* Al3B3N4As2 [Amm2]: PBE+D3(BJ) theoretical smallest direct gap 1.064 eV
* rock-salt LiCl [Fm-3m], at 4.5 GPa: RPBE theoretical smallest direct gap 7.333 eV [experiment: LiCl (NaCl structure, Fm-3m) at ambient pressure: band gap 9.4 eV]
* AlPO4 [I-4], -2.25% biaxial strain in the (001) plane, other dimensions held: HSE06@PBE theoretical smallest direct gap 7.832 eV
* SrMg2Bi2 [P-3m1], +1.2% uniaxial strain along [11-20]: PBE0@PBE theoretical smallest direct gap 1.675 eV